Calculated properties

CdZnS2 (space group I-42d) | r²SCAN+rVV10 | B0: 72 GPa
(211) Mg3In2Sn3As8 surface (space group P-42m) | r²SCAN+rVV10 (remark: perhaps lowered by a distortion) | surface formation energy: 0.8 J m-2
V2O3 (space group C2/c), ion: Li, by: interstitial, directions: 1 | HSE06 (on a learned potential's structures, which DFT didn't relax again where its forces were small, with any size correction from that potential's own relaxations, and in HSE06's lattice) | Em (Li_i, lowest-barrier path, HSE06): 1.92 eV
MnTiO4 (space group Cmmm) | hybrid DFT (HSE06) | ΔEf: -2.4 eV per atom
CoP (space group Pnma), (011) surface | DFT (r2SCAN) | electron work function: 5.2 eV
Rb2GaTaSe3S2 (space group C2) | r²SCAN+rVV10 | ΔEf: -1.2 eV per atom
ThSiSeS3 (space group C2) | DFT (r2SCAN) | donor level depth EC − ED (hydrogenic model): 65.7 meV | aB* of a hydrogen-like donor: 7.9 Å | static dielectric constant for point-charge screening: 13.8
GdNb4Se8 (space group P63/mmc) | DFT (r2SCAN) | ΔEf: -1.3 eV per atom
CsTa16C8P4Se8 (space group P3m1) | DFT (r2SCAN) | magnetic moment per atom: 0.0 μB/atom
SrNb3O6 (space group P-6) | DFT (r2SCAN) | ΔEf: -2.8 eV per atom
TaIr3Al2 (space group Pmma) | DFT (r2SCAN) | magnetic moment per atom: 0.0 μB/atom
NbFeAs4 (space group Cm) | DFT (r2SCAN) | average volume per atom: 17 A^3/atom
(010) KAlOS surface (space group Cmce) | band alignment in G0W0 (on r²SCAN's bands) | G0W0 ionization potential of the most stable surface: 5.78 eV | electron affinity χ at the G_0W_0 level: 0.01 eV
Sm6Ge2RuS14 (space group P3) | DFT (r2SCAN) | ΔEf: -1.7 eV per atom
MgZnTeSe (space group R3m) | hybrid DFT (HSE06) | average volume per atom: 28 A^3/atom
KVO3 (space group Pbcm) | DFT (r2SCAN) | B0: 32 GPa [experimental value: bulk modulus 84.7 GPa (single crystal, linear P-V fit, diamond-anvil single-crystal XRD)]